First-principles data

* the reaction Co(CO)4(g) + 6 SiH2I2(g) → CoSi2(s) + 4 SiHI3(g) + 4 CO(g) + 4 H2(g): rev-vdW-DF2 (remark: this method missed its lab check, putting depositions too far uphill) ΔE_el for the reaction 0.52 eV, Gibbs free energy change at 200 °C for gaseous reactants and products each at 1 bar -2.34 eV, Gibbs free energy change at 300 °C for gaseous reactants and products each at 1 bar -2.87 eV, Gibbs free energy change at 400 °C for gaseous reactants and products each at 1 bar -3.41 eV
* BaF₂ (Fm3̄m, no. 225), cubic fluorite phase, [110] tensile loading, zero lateral and shear stresses: DFT (r2SCAN) [001] lateral strain at a longitudinal tensile strain of 1% -0.3 %, [001] lateral strain at a longitudinal tensile strain of 2.5% -0.8 %, [001] lateral strain at a longitudinal tensile strain of 5% -1.5 %, [001] lateral strain at a longitudinal tensile strain of 7.5% -2.1 %, [001] lateral strain at a longitudinal tensile strain of 10% -2.6 %, [001] lateral strain at a longitudinal tensile strain of 12.5% -3.0 %
* the gas-phase reaction MoCp2 + Si(NH2)(OSiH3)3 → MoH(NHSi(OSiH3)3)Cp2, second reactant: a molecular model of an amino group on oxide; surface modeled: silicon oxynitride: PBE0-D3(BJ)//ωB97X-D3(BJ) (remark: not checked against measurements) enthalpy of activation at 298 K (singlet pathway, from separated reactants) 28.2 kJ/mol
* NiAl (Pm3̄m, no. 221), antimony diffusion via vacancies, starting from Sb_Ni + V_Ni, lowest-energy pair with Sb moved to the Al site: PBEsol on r²SCAN geometries (remark: the same calculation in r2SCAN missed its lab check; may not be converged with the cell's size; an upper bound) extrinsic diffusion activation energy (fixed vacancy concentration) 1.82 eV
* N₂* on PF₃-precovered Ir(111), 2.9 PF₃ nm⁻², supercell area of 1.03 nm²: optB88-vdW//rev-vdW-DF2 (remark: the same calculation in rev-vdW-DF2 missed its lab check on clean surfaces) energy of adsorption (negative = exothermic) -0.63 eV, adsorption energy difference from the bare surface (positive if weaker) -0.03 eV
* amorphous In-Ga oxide (In:Ga = 2:1), O atom (bonded to 3 In and 1 Ga; 2.95 Å from the defect) at interstitial H (charge +1; as a hydroxyl; nearest metals In at 2.3 Å, In at 2.5 Å, In at 2.8 Å, In at 2.8 Å and In at 2.8 Å): DFT (r2SCAN) (remark: not checked against measurements; a learned potential made the glass; without the cell's charged background, about 0.2 eV higher per unit of positive charge; with the core hole its sign may differ) initial-state chemical shift of the O 1s binding energy from its mean in the defect-free film 0.48 eV, initial-state O 1s core-level binding energy shift relative to the same atom in the defect-free structure 0.09 eV
* cubic BN (F-43m) containing 5.3×10²¹ cm⁻³ substitutional Si on N sites (6.25% site fraction), non-SOC calculation, ordered array of charge-neutral dopants, undoped r2SCAN cell parameters, dopant point group -43m: DFT (r2SCAN) (remark: not checked against measurements; another form is close in energy, and other methods may prefer it; its carriers are neither clearly free nor bound; the valence band edge is ill-defined) computed ε̄_p(maj) − E_V of the in-gap Si p level, majority spin 1.15 eV, computed bottom of the Si p in-gap level in the majority-spin channel, referenced to the valence band maximum 0.87 eV, computed top of the majority-spin Si p level in the gap above the valence band edge 1.44 eV, majority-spin Si p gap-state occupancy 100 %, Si-projected weight of the majority-spin Si p level within the bandgap 27 %
* amorphous indium gallium zinc oxide with an atomic ratio of In:Ga:Zn = 1:1:2, O atom (neighbours Ga at 1.93 Å (which has 3 O), Zn at 1.96 Å (4 O), In at 2.13 Å (5 O), Zn at 2.25 Å (5 O); 3.06 Å from the defect) at an O vacancy (charge 0; the missing O was bonded to 2 Ga and 1 Zn; nearest metals Ga at 1.5 Å, Ga at 1.7 Å, Zn at 2.0 Å, Zn at 3.5 Å and Ga at 3.6 Å): r²SCAN with half a core hole (remark: such values missed their lab check; a learned potential made the glass) chemical shift of the O K absorption edge onset vs. the same atom with the defect absent -0.72 eV, O K-edge XAS centroid shift vs. the same atom in the defect-free structure -0.04 eV